MgZn3Se4 (space group P-43m), Hf on Mg's site, an ordered alloy | r2SCAN with HSE06 band edges + a polaron self-interaction correction | ZPL (h⁺ capture at q = +1) 1.79 eV | Franck–Condon relaxation energy on hole trapping by the +1 charge state 0.31 eV | mean phonon energy Eph for capture of a hole by the +1 charge state 24 meV | lower bound on the electron–phonon coupling strength (Huang–Rhys S) for hole capture at defect charge +1 13.1 | classical activation energy for non-radiative capture of a hole by the defect with charge +1 1.75 eV | photoluminescence linewidth at 300 K for recombination of a valence-band hole with the defect in charge state +1 0.31 eV
Si(100)-(2×1):H with one H per dimer atom, etch step (*Si)2(*SiH)SiH + F2(g) → (*Si)(*SiH)SiHF + *SiF (F2 breaking the Si-Si back bond; doped with P; P in place of a subsurface Si, two bonds from the site), periodic slab with a lateral area of 1.18 nm² | RPBE//r2SCAN+rVV10 (remark: not checked against measurements; a state is metallic, and so sensitive to the k-mesh; for very heavy doping, and the dopant's effect is uncertain by about 0.1 eV) | energy of reaction (infinitely separated reactants to product) -5.93 eV
acetic acid adsorbed on a free monolayer of MoSe2, associative (non-dissociative) adsorption at 0.66 nm⁻² | ωB97M-V//r2SCAN+rVV10 (remark: not checked against measurements) | adsorbate binding energy Eb (more negative = stronger binding) -0.35 eV
La₂Si₂O₇ glass, reaction Si-O + NH3 → Si-NH2 + H-O of one molecule with one Si-O bond, at one 1.63 Å bond between the attacked Si (bonded to 4 O) and the leaving O (bonded to 1 Si and 2 La, at 100° and 130° to the bond), selected for its low transition state | r2SCAN+rVV10 (remark: a learned potential made the glass; other bonds change too; the highest of 3 saddles; rough, as the saddle's unstable mode wasn't resolved; includes a lasting rearrangement of the glass) | ZPE(TS) − ZPE(free gas) − ZPE(empty glass) 0.04 eV
4H-SiC, Ag on the Si site (Ag_Si), 4H polytype, charge +1, spin 1, on the hexagonal site of Si, about C1 symmetry, nucleus: Si with 4 C at 1.85 to 1.88 Å, 1.85 Å from the atom with the most spin | DD-PBE0 on HSE06 geometries (remark: the isotropic part lacks core polarization) | isotropic HFCC of ²⁹Si 9.29 MHz | silicon-29 dipolar hyperfine coupling constant (A∥ − A_iso)/2 0.15 MHz
gas-phase dissociation ScCl3(PMe3)⁻ → ScCl3⁻ + PMe3 | ωB97M-V//ωB97X-D3(BJ) (remark: not checked against measurements) | D(0 K) 0.45 eV
zinc blende AlN with P on 2.08% of the anion sites, stress-free, Al48PN47 cell | HSE06 on r2SCAN+rVV10 geometries (remark: not checked against measurements) | energy above the wurtzite phase 49.1 meV per formula unit
Ga-Zn-O in the amorphous phase (Ga:Zn at. ratio 2:1), O atom (bonded to 2 Ga and 1 Zn; 1.71 Å from the defect) at interstitial H (charge -1; as a hydroxyl; nearest metals Ga at 2.5 Å, Zn at 2.5 Å, Zn at 2.5 Å, Zn at 2.6 Å and Ga at 2.7 Å) | DFT (r2SCAN) (remark: such values missed their lab check; a learned potential made the glass; metals trap two of the electrons; includes a lasting rearrangement of the glass) | ¹⁷O quadrupole coupling constant (C_Q) 4.58 MHz | asymmetry parameter of the nuclear quadrupole interaction 0.14
beta-Ga2O3 (space group C2/m), N on O's site next to interstitial H, on the O site with 3 Ga neighbours at a mean 1.87 Å, net spin 1 μB at charge +1 and 0 μB at charge 0, in a metastable form at charge +1 | HISS (remark: one charge is never the lowest (negative U); this method missed its lab check) | (0/+) level relative to the valence band maximum 0.96 eV | (0/+) level's depth below the conduction band minimum 4.43 eV
the reaction CH2CHC* → CHCHC* + H* on Al-terminated D023-ZrAl3(110) | harmonic transition-state theory on optB88-vdW//rev-vdW-DF2 (remark: the same calculation in rev-vdW-DF2 missed its lab check on barriers) | log10(kf/s⁻¹) at 200 °C -0.1 | log10(kf/s⁻¹) at 300 °C 2.2 | log10(kf/s⁻¹) at 400 °C 3.8 | 300 °C reverse rate constant per site at unit coverages, log10(k/s⁻¹) 2.0
isolated h-BN monolayer, one impact of a neutral 25 eV Ar atom, normal incidence, on a line 0.71 Å from B and 0.73 Å from N, both at the top, slab at 0 K, depth measured down from the highest host atom, negative above it | r2SCAN molecular dynamics (remark: one trajectory, not a mean) | kinetic energy carried by the projectile 81.5 fs into the trajectory 0.76 eV | kinetic energy carried by the projectile 110.1 fs into the trajectory 1.09 eV
bare Mo(110) surface, band of the symmetric C-H stretch of CH2 bonded to C and three Mo (one mode per cell) at the reacting site before the step Et* + H* → C2H6 (earlier: C2H6 dissociates at a bond to H), lateral cell size 1.1 nm² | r2SCAN+rVV10 | mean internuclear distance r of the bonds taking part in the stretch 1.126 angstrom | bond-projected interatomic force constant in Cartesian coordinates 22.3 eV/Å²